According to hybrid DFT (HSE06), C interstitial near the interface of SiO2 on the (0001) and (000-1) faces of 4H-SiC, model 3 (d = 5.4 Å into 4H-SiC, interface 2, 4H-SiC (000-1) (C face)/SiO2, q = +2: bonded to 1 C + 2 Si, q = -2: bonded to 4 Si) (remark: one site in one model; the defect moves or rebonds away from this site; its depth differs with its charge; this method missed its lab check; includes rebonding) has a vertical level above valence band of 4H-SiC (charge -1 to -2) of 3.70 eV, a relaxation energy after the vertical transition (charge -1 to -2) of 0.72 eV, a vertical level above valence band of 4H-SiC (charge -2 to -1) of 2.24 eV, a relaxation energy after the vertical transition (charge -2 to -1) of 0.74 eV and a mass-weighted displacement ΔQ between the charge states (-1/-2) of 9.3 amu^½ Å.